Computed values

Formula  Case  Theory  Shortest Ag–Mo interatomic distance [Å]  Silver solute charge by Bader partitioning [e]  Grain boundary expansion relative to the clean boundary, measured along the boundary normal [Å]
silver at the Σ17 (530) symmetric grain boundary with tilt axis [001] in body-centred cubic molybdenum  solute in place of Mo, solute density per area 1.15 nm⁻²  DFT (r2SCAN)  2.75  -0.53  0.02